Calculated properties

According to DFT-PBEsol, Ca2HfTiO6 in P4/mcc, no. 124 has a ΔHf of -3.32 eV per atom.
At the BLYP+D3(BJ) level, Cs4CdAs2 in R-3m, no. 166 shows a ΔHf of -0.60 eV per atom.
At the DFT (r2SCAN) level, Fe5CoNi in Cm, no. 8 shows a ΔHf of -0.09 eV per atom.
At the RPA@r²SCAN level, sodium hydrogen selenide in Ama2, no. 40 (remark: doubtful: it includes the strain energy of another functional's geometry) shows a ΔHf of -0.71 eV per atom. Experimentally, NaHSe (II, R-3m) has a formation enthalpy of -27.8 kcal/mol.
At the BEEF-vdW level, Ti2Cu3Ru in Cmmm, no. 65 shows a ΔHf of -0.13 eV per atom.
According to SOGGA, V3PtB4 in Pmmm (remark: doubtful: it includes the strain energy of another functional's geometry) has a ΔHf of -0.77 eV per atom.
At the DFT (LDA) level, Rb2TaBr6 in Fm-3m (remark: doubtful: it includes the strain energy of another functional's geometry) shows a ΔHf of -1.58 eV per atom.
At the hybrid DFT (HSE06) level, KHSe in P21/m, no. 11 (remark: doubtful: it relaxed to a cell whose proportions differ from the given one's by over 8%) shows a ΔHf of -0.77 eV per atom. Experiment gives KHSe (R-3m) a formation enthalpy of -35.9 kcal/mol (298 K).
According to vdW-DF2, Mg2ZnCdO4 in P1, no. 1 (P1 order) has a ΔHf of -2.19 eV per atom.
At the rVV10 level, TaNb5C3Se6 in Cm, no. 8 shows a ΔHf of -0.76 eV per atom.
At the TM level, MgCo4In3 in P4/mmm, no. 123 (remark: doubtful: it includes the strain energy of another functional's geometry) shows a ΔHf of 0.05 eV per atom.
At the BEEF-vdW level, Ti3Ni5 in Cmmm, no. 65 (remark: doubtful: it includes the strain energy of another functional's geometry) shows a ΔHf of -0.34 eV per atom.
At the DFT (r2SCAN) level, Ru2Cu4Al5In3 in C2, no. 5 (remark: doubtful: it includes the strain energy of another functional's geometry) shows a ΔHf of -0.19 eV per atom.
At the DFT (r2SCAN) level, EuMg2Ge2 in I4/mmm, no. 139 shows a ΔHf of -0.56 eV per atom.
According to vdW-DF, TiW2Mn in P4/nmm, no. 129 (remark: doubtful: it includes the strain energy of another functional's geometry) has a ΔHf of -0.10 eV per atom.
At the MS1 level, chromium tritelluride in P21/m, no. 11 (remark: doubtful: it includes the strain energy of another functional's geometry) shows a ΔHf of -0.09 eV per atom.
According to hybrid DFT (HSE06), Au2CoSn in Fm-3m, no. 225 (remark: not the ground state; doubtful: it includes the strain energy of another functional's geometry) has a ΔHf of 0.05 eV per atom.
At the vdW-DF-cx level, PdAu4 in Immm, no. 71 shows a ΔHf of -0.04 eV per atom.
At the DFT-PBEsol level, TiV2N in P4/nmm, no. 129 shows a ΔHf of -0.99 eV per atom.
According to DFT (r2SCAN), Mn5In2Al in I4/mmm, no. 139 (remark: doubtful: it relaxed to a cell whose proportions differ from the given one's by over 8%) has a ΔHf of -0.03 eV per atom.
According to r²SCAN+D3(BJ), Cd2FeO3Cl in P4/nmm, no. 129 has a ΔHf of -1.27 eV per atom.
According to DFT (r2SCAN), BaNbN2O8 in P-3m1, no. 164 has a ΔHf of -1.12 eV per atom.
According to WC, La2Pt2O7 in Fd-3m, no. 227 (remark: doubtful: it includes the strain energy of another functional's geometry) has a ΔHf of -1.98 eV per atom.
At the PET-OMat-S (machine-learned potential) level, Mg6TeSe5 in C2/m, no. 12 shows a ΔHf of -1.15 eV per atom.
According to RPA@r²SCAN, RhSn in C2/m has a ΔHf of -0.48 eV per atom.
According to hybrid DFT (HSE06), Y4SnPTe2 in Imma (C2/m order with 46% unlike pairs) (remark: doubtful: it includes the strain energy of another functional's geometry) has a ΔHf of -1.51 eV per atom.
According to DFT (LDA), V2Ta3Si4 in P21/c, no. 14 (remark: doubtful: it includes the strain energy of another functional's geometry) has a ΔHf of -0.58 eV per atom.
At the DFT (r2SCAN) level, ZrSnSi4CGe5 in R3, no. 146 (remark: doubtful: it includes the strain energy of another functional's geometry) shows a ΔHf of 0.34 eV per atom.
At the SevenNet-l3i5 (machine-learned potential) level, Li3VS3Te in R3m, no. 160 shows a ΔHf of -0.99 eV per atom.
According to hybrid DFT (HSE06), Hf4SnSe8Te2 in P3m1, no. 156 (remark: doubtful: it includes the strain energy of another functional's geometry) has a ΔHf of -1.19 eV per atom.
At the DFT (LDA) level, CuIn5S4Se4 in P-42m, no. 111 (remark: doubtful: it includes the strain energy of another functional's geometry) shows a ΔHf of -0.53 eV per atom.
According to DFT (r2SCAN), chalcopyrite AuInS2 has a ΔHf of -0.40 eV per atom.